Calculated properties

At the r2SCAN meta-GGA level, AgZr2 [I4/mmm] shows a formation energy per atom of -0.11 eV atom⁻¹.
At the DFT-LDA level, GaB5N5P [P3m1] (remark: doubtful: it includes the strain energy of another functional's geometry) shows a formation energy per atom of -0.57 eV atom⁻¹.